- clean m-HfO₂(1̄11), one impact of a neutral 50 eV Ne atom, incident along the normal, on a line that passes 0.80 Å from O 1.2 Å below the top and 1.59 Å from Hf 1.2 Å below the top, slab at 0 K: r2SCAN+rVV10 on r2SCAN geometries (remark: not checked against measurements; one trajectory, not a mean) permanent energy change from the Ne impact (relaxed slab with the Ne and any ejected species at rest, vs. untouched slab and free projectile) 3.67 eV
- α-cristobalite SiO₂(101) with trimethylsiloxy and OH coverages of 2.4 and 2.4 nm⁻², one impact of a neutral 25 eV Ar atom, incident along the normal, aimed at a point 0.1 Å from the highest Si atom, on a line that passes 0.87 Å from H 2.2 Å above the top and 1.28 Å from C 1.2 Å above the top, slab at 0 K: PBEsol on r2SCAN geometries (remark: not checked against measurements; a longer run might end differently; one trajectory, not a mean) reaction energy for initial slab + free projectile → relaxed slab + outgoing species at rest 4.39 eV